DFT results

With rev-vdW-DF2, we obtain for TiF₄ on the mixed nitrogen/titanium-terminated TiN (100) surface a smallest bond length between Ti of the adsorbate and N of the surface of 1.88 Å, a shortest titanium-titanium bond from adsorbate to surface of 2.93 Å, a smallest bond length between F of the adsorbate and Ti of the surface of 2.13 Å and a titanium–fluorine bond length in the adsorbate of 1.94 Å.